First-principles data

YAu6In (space group Pmm2); r²SCAN; mean Bader charge on yttrium atoms 1.84 e; mean Bader charge on gold atoms -0.47 e; mean Bader charge on indium atoms 0.95 e
Hf6CoBi2 (space group P-62m); r²SCAN; mean Bader charge on hafnium atoms 0.92 e; mean Bader charge on cobalt atoms -2.19 e; mean Bader charge on bismuth atoms -1.65 e
Sn3(BF4)F5 (space group P21/c); r2SCAN+rVV10; mean Bader charge on tin atoms 1.64 e; mean Bader charge on boron atoms 2.52 e; mean Bader charge on fluorine atoms -0.83 e
Na2CrMoO4 (space group P2/m); r2SCAN+U; mean Bader charge on sodium atoms 0.87 e; mean Bader charge on chromium atoms 1.82 e; mean Bader charge on molybdenum atoms 1.86 e; mean Bader charge on oxygen atoms -1.35 e
antiperovskite manganese nickel nitride (space group Pm-3m); r²SCAN; mean Bader charge on manganese atoms 0.78 e; mean Bader charge on nickel atoms -0.69 e; mean Bader charge on nitrogen atoms -1.65 e
AcH2I (space group P-3m1); r2SCAN+rVV10; mean Bader charge on actinium atoms 2.01 e; mean Bader charge on hydrogen atoms -0.68 e; mean Bader charge on iodine atoms -0.65 e
Ca2Zn3InAl4 (space group P-4m2); r²SCAN; mean Bader charge on calcium atoms 1.38 e; mean Bader charge on zinc atoms -1.36 e; mean Bader charge on indium atoms -0.93 e; mean Bader charge on aluminum atoms 0.56 e
Cs2ZnSiTe4 (space group Fddd); r2SCAN+rVV10; mean Bader charge on cesium atoms 0.80 e; mean Bader charge on zinc atoms 0.57 e; mean Bader charge on silicon atoms 0.97 e; mean Bader charge on tellurium atoms -0.78 e
Hf4Mn (space group I4/m); r²SCAN; mean Bader charge on hafnium atoms 0.41 e; mean Bader charge on manganese atoms -1.63 e
Ta5Nb (space group Cmmm); r²SCAN; mean Bader charge on tantalum atoms -0.02 e; mean Bader charge on niobium atoms 0.12 e
Zr3NiIrPdAl3 (space group P-6); r²SCAN; mean Bader charge on zirconium atoms 1.61 e; mean Bader charge on nickel atoms -2.97 e; mean Bader charge on iridium atoms -3.02 e; mean Bader charge on palladium atoms -2.20 e; mean Bader charge on aluminum atoms 1.12 e
Am2Ge (space group P-62m); r²SCAN; mean Bader charge on americium atoms 0.85 e; mean Bader charge on germanium atoms -1.69 e
MgPt2Ga (space group I4/mmm); r²SCAN; mean Bader charge on magnesium atoms 1.64 e; mean Bader charge on platinum atoms -1.13 e; mean Bader charge on gallium atoms 0.62 e
Hf4Fe3Ni (space group Pmmm); r²SCAN; mean Bader charge on hafnium atoms 1.31 e; mean Bader charge on iron atoms -1.29 e; mean Bader charge on nickel atoms -1.35 e
CeVSb3 (space group Pbcm); r2SCAN+rVV10; mean Bader charge on cerium atoms 1.46 e; mean Bader charge on vanadium atoms 0.83 e; mean Bader charge on antimony atoms -0.76 e
NiRh4 (space group Immm); r²SCAN; mean Bader charge on nickel atoms 0.23 e; mean Bader charge on rhodium atoms -0.06 e
cubic barium disilicide; r²SCAN; mean Bader charge on barium atoms 1.24 e; mean Bader charge on silicon atoms -0.62 e
Nb3Co4B7 (space group Cmcm); r²SCAN; mean Bader charge on niobium atoms 1.54 e; mean Bader charge on cobalt atoms -0.07 e; mean Bader charge on boron atoms -0.62 e
Sc4AsPS2 (space group P2/m); r²SCAN; mean Bader charge on scandium atoms 1.67 e; mean Bader charge on arsenic atoms -1.76 e; mean Bader charge on phosphorus atoms -1.88 e; mean Bader charge on sulfur atoms -1.53 e
Ta4Nb5W (space group P4/mmm); r²SCAN; mean Bader charge on tantalum atoms -0.09 e; mean Bader charge on niobium atoms 0.22 e; mean Bader charge on tungsten atoms -0.77 e
BaYCuTe3 (space group Cmcm); r2SCAN+rVV10; mean Bader charge on barium atoms 1.41 e; mean Bader charge on yttrium atoms 1.85 e; mean Bader charge on copper atoms 0.16 e; mean Bader charge on tellurium atoms -1.14 e
Ni2PtGe (space group Cmcm); r²SCAN; mean Bader charge on nickel atoms 0.09 e; mean Bader charge on platinum atoms -0.54 e; mean Bader charge on germanium atoms 0.37 e
Ag2BiF6 (space group C2/m); r²SCAN; mean Bader charge on silver atoms 1.06 e; mean Bader charge on bismuth atoms 2.28 e; mean Bader charge on fluorine atoms -0.73 e
Li2Co(CO3)2·4H2O (space group C2/c); r2SCAN+U+rVV10; mean Bader charge on lithium atoms 0.91 e; mean Bader charge on cobalt atoms 1.43 e; mean Bader charge on hydrogen atoms 0.63 e; mean Bader charge on carbon atoms 2.36 e; mean Bader charge on oxygen atoms -1.30 e
ScCo6Ge6 (space group Imm2); r²SCAN; mean Bader charge on scandium atoms 1.57 e; mean Bader charge on cobalt atoms -0.19 e; mean Bader charge on germanium atoms -0.08 e
Ti4Pt2O (space group Fd-3m); r²SCAN; mean Bader charge on titanium atoms 1.45 e; mean Bader charge on platinum atoms -2.18 e; mean Bader charge on oxygen atoms -1.45 e
Cu7Mn11O24 (space group C2/m); r2SCAN+U; mean Bader charge on copper atoms 0.93 e; mean Bader charge on manganese atoms 1.90 e; mean Bader charge on oxygen atoms -1.14 e
CsRb2Al3F12 (space group R-3m); r²SCAN; mean Bader charge on cesium atoms 0.92 e; mean Bader charge on rubidium atoms 0.94 e; mean Bader charge on aluminum atoms 2.64 e; mean Bader charge on fluorine atoms -0.89 e
MnP4O11 (space group P21/c); r2SCAN+U; mean Bader charge on manganese atoms 1.67 e; mean Bader charge on phosphorus atoms 3.87 e; mean Bader charge on oxygen atoms -1.56 e
Sc2SnP (space group R-3m); r²SCAN; mean Bader charge on scandium atoms 1.57 e; mean Bader charge on tin atoms -1.24 e; mean Bader charge on phosphorus atoms -1.91 e
Sr2GaSnAs (space group P21/m); r2SCAN+rVV10; mean Bader charge on strontium atoms 1.41 e; mean Bader charge on gallium atoms -0.15 e; mean Bader charge on tin atoms -1.11 e; mean Bader charge on arsenic atoms -1.57 e
Ba3ZrS5 (space group I4/mcm); r2SCAN+rVV10; mean Bader charge on barium atoms 1.49 e; mean Bader charge on zirconium atoms 2.02 e; mean Bader charge on sulfur atoms -1.30 e